When [TiO(C<sub>2</sub>H<sub>4</sub>O<sub>2</sub>)(OH)<sub>2</sub>]²⁻ in aqueous solution (distorted square pyramidal, singlet, ligand bound by 2 alcohol O; ligand, in any protonation state: ethylene glycol) is calculated with ωB97M-V/SMD//B3LYP-D4 with no outer waters, the highest occupied orbital eigenvalue ε<sub>H</sub> is -8.701 eV, the E<sub>LUMO</sub> (possibly a diffuse state) is 0.970 eV, the ΔE<sub>solv</sub> (continuum model) is -920.5 kJ mol⁻¹ and the magnitude of the dipole moment with the center of mass as origin is 9.51 D. When an O atom (neighbours Ga at 1.83 Å (which has 3 O), In at 2.06 Å (6 O), In at 2.10 Å (5 O); 2.4 Å from the defect) at an O vacancy holding one H (charge -1; as H on metal; the missing O was bonded to 1 In and 3 Ga; nearest metals In at 1.5 Å, Ga at 1.7 Å, Ga at 2.1 Å, Ga at 2.7 Å and Ga at 3.0 Å) in amorphous ternary oxide containing indium and gallium in a mole ratio of 1 to 1 is calculated with HSE06 ΔSCF on r²SCAN geometries (remark: not checked against measurements; a learned potential made the glass; metals trap two of the electrons, and in HSE06 such forms are almost never as stable as charge +1; includes a lasting rearrangement of the glass; without the cell's charged background, about 0.2 eV higher per unit of positive charge), the oxygen 1s core-level binding energy minus its mean value in the film without defects is -0.20 eV. When a C atom (in C2H2; bonded to H and C, and to C of the surface) of reacted C2H2 (turned into C3H5 (with CH3 from the slab, on Si)) on α-cristobalite SiO2(101) with 2.4 OSiMe3 and 2.4 OH per nm² (coverage 0.61 per nm²) is calculated with HSE06 ΔSCF on r²SCAN+rVV10 geometries (remark: not checked against measurements; one of several forms of this termination; other products may be lower), the chemical shift ΔE<sub>b</sub> of the C 1s photoelectron line, referred to C attached to H and a second C in gas-phase C<sub>2</sub>H<sub>2</sub> is -2.10 eV. We ran RPBE on r²SCAN geometries on Au migration by the vacancy mechanism in V2N (space group P-31m) (on V's site, paired with a vacancy of V) (remark: not checked against measurements; the host rearranges differently round the pair and the lone vacancy) and found that its E<sub>b</sub>(solute–vacancy), with E<sub>b</sub> > 0 for attraction is 1.02 eV.